Calculated properties

BN (boron nitride) (space group F-43m), O_{N} center, charge 0, spin 1/2, about Td symmetry, nucleus: B with 3 N at 1.53 Å and 1 O at 1.65 Å, with the most spin, mean of 4 alike by DD-PBE0 on HSE06 geometries (remark: this charge is never the stable one; may not be the lowest state of this charge; not fully relaxed; the cell is far too small for this state) => a_iso(¹¹B) 3.66 MHz, dipolar hyperfine coupling T of ¹¹B (A∥ = a_iso + 2T) 2.80 MHz, boron-11 quadrupole coupling constant (QCC) 2.14 MHz, local spin population from Voronoi analysis 0.036 electrons